DFT results

Formula; System; Functional; Remark; ¹⁷O quadrupolar coupling constant C_Q [MHz]
reduced-density amorphous InGaZnO4 (ρ = 5.53 g cm⁻³); "O atom (bonded to 2 In and 1 Ga; to 3 In and 1 Ga without the defect; 2.33 Å from the defect) at interstitial H (charge -1; as a hydroxyl; nearest metals Zn at 2.4 Å, Ga at 2.5 Å, In at 2.5 Å, In at 2.8 Å and Ga at 3.2 Å)"; HSE06 on r2SCAN geometries; "such values missed their lab check; a learned potential made the glass; metals trap two of the electrons, and in HSE06 such forms are almost never as stable as charge +1; includes a lasting rearrangement of the glass"; 2.78